DFT results

According to RPBE, PdPb$_{2}$ (No. 140) has a density of states within about 0.4 eV of the Fermi level of 0.504 states/eV per atom.